Calculations on rocksalt MgSe [#225] with DFT (PBE) yield an electron effective mass of 0.29 m0. With DFT (PBE), we obtain for TiCrS2 [P-3m1] (remark: doubtful) a V/N of 15 Å³ per atom. Calculations on a sheet of Sb2OTe2 (+0.75% biaxial strain in its plane) with HSE06@PBE yield an ionization potential (IP) of 5.1 eV. Calculations on MoTaCN [#25] with SevenNet-0 (machine-learned potential) yield a ΔEf of -0.4 eV per atom.